DFT results

r²SCAN+rVV10 gives CsTa8Te12 (P-1, #2) a cell volume per atom of 35.4 Å^3/atom.
r2SCAN meta-GGA gives LiSr7Ir16O48 (P31m, #157) a largest atomic magnetic moment of 0.76 μ_B, a saturation magnetic polarisation Js of 0.13 T and a magnetic energy difference ΔE = E_other − EFM (lowest-energy other order) of -13 meV per magnetic atom.
r2SCAN meta-GGA gives AlRhF6 (R32, #155) a shear modulus G of 53 GPa and a Young's modulus of 122 GPa.
r²SCAN+U gives FeAlGe2O7 (P-1, #2) an incompressibility of 228 GPa.
the RPA on formation and cohesion (on r²SCAN's orbitals) predicts that Sr2PaN3 (C2/m, #12) has a RPA energy of formation ΔEf of -1.43 eV atom⁻¹.
r2SCAN meta-GGA gives Zn2SeS (P-4m2, #115) a magnetization M of 0.00 μ_B/atom.
HSE06 hybrid DFT gives SbOF3 (P21/m, #11) a theoretical minimum direct band gap of 5.44 eV and a theoretical electronic band gap Eg with SOC included of 5.12 eV.
r²SCAN+rVV10 gives NiBi (Pmma) an incompressibility of 74 GPa.
r2SCAN meta-GGA predicts that a neutral N vacancy in LiUN2 (I41/amd) (N-rich) has an energy of formation of 3.65 eV.
r2SCAN meta-GGA gives Li2Mo3S4 (P-1, #2) a density of 4.80 g/cm^3, an E_hull (compound itself excluded from the hull) of 7 meV atom⁻¹ and a cohesive energy of 4.62 eV atom⁻¹.
HSE06 hybrid DFT gives (HBr)(HI) (Pmn21, #31) a theoretical electronic band gap of 4.83 eV.
r2SCAN meta-GGA gives Rb2MgB2O5 (C2, #5) a cell volume per atom of 17.2 Å^3/atom.
G0W0@r²SCAN gives LaBO3 (R-3c, #167) a theoretical G₀W₀ gap of 7.16 eV.
HSE06 hybrid DFT predicts that Ac3AsS3 (R3c, #161) has a theoretical electronic band gap of 1.77 eV.
r2SCAN meta-GGA predicts that Ti3Ru4Si (Im-3m, #229) has an incompressibility of 246 GPa.
r2SCAN meta-GGA predicts that LiBeAl3Si33C36 (Cm, #8) has a Young's modulus of 450 GPa.
r²SCAN+rVV10 gives Y4O4NI (P-3m1) a density of 5.57 g/cm^3, an E_hull (compound itself excluded from the hull) of 135 meV atom⁻¹ and a cohesive energy of 6.65 eV atom⁻¹.
r²SCAN+rVV10 gives Na3SbTe3 (P213) a density of 4.40 g/cm^3, an E_hull (compound itself excluded from the hull) of 9 meV atom⁻¹ and a cohesive energy of 2.73 eV atom⁻¹.
r2SCAN meta-GGA predicts that Pt2Cu3 (R-3m) has a density of 14.55 g/cm^3, an E_hull (compound itself excluded from the hull) of 33 meV atom⁻¹, a cohesive energy of 4.75 eV atom⁻¹ and a DOS(EF) of 0.36 per eV per atom.
r2SCAN meta-GGA gives akimotoite (MgSiO3) a magnetization M of 0.00 μ_B/atom.
r2SCAN meta-GGA gives MgNi3C (Pm-3m, #221) (remark: the magnetic order is undecided) a largest atomic magnetic moment of 0.16 μ_B, a saturation magnetic polarisation Js of 0.12 T, an abs(P(EF)) of 65 % and a magnetic energy difference ΔE = E_other − EFM (lowest-energy other order) of 1 meV per magnetic atom.
r2SCAN meta-GGA predicts that KNaSrTaO4F (P21/c, #14) has a shear modulus G of 23 GPa and a Young's modulus of 59 GPa.
r²SCAN+rVV10 gives GdIn11Ge6Te35Se (P1) a theoretical electronic band gap of 0.61 eV.
r²SCAN+U ΔSCF, scaled to measurement gives LiSrYMg3N4 (Pc, #7) an estimated energy of the first Ce³⁺ 4f–5d absorption band of 1.71 eV.
HSEsol predicts that PbCu15ZnGa8Al7Te32 (P-4) has a magnetization M of 0.00 μ_B/atom.
HSE06 hybrid DFT predicts that Ca4N2Se (Fd-3m) has a theoretical minimum direct band gap of 2.53 eV and a theoretical electronic band gap Eg with SOC included of 2.52 eV.
r²SCAN+rVV10 gives Bi4AuTe3 (R-3m, #166) a ΔEf of -0.16 eV atom⁻¹.
r²SCAN+rVV10 predicts that the (110) facet of CsCuWTe4 (I-4, #82) has a surface energy of 0.26 J m-2.
DFT (PBEsol) predicts that alpha-ZrSi (Pnma, #62) has an incompressibility of 152 GPa.
r2SCAN meta-GGA predicts that Sc5Hf2Ta3Os10 (I4/mmm, #139) has an incompressibility of 232 GPa.
r2SCAN meta-GGA predicts that the (0001) facet of Ir5Si4 (P-3m1, #164) has a work function Φ of 5.31 eV.
r2SCAN meta-GGA predicts that Pb5Hf4ZrO15 (R-3, #148) has a ΔEf of -2.71 eV atom⁻¹.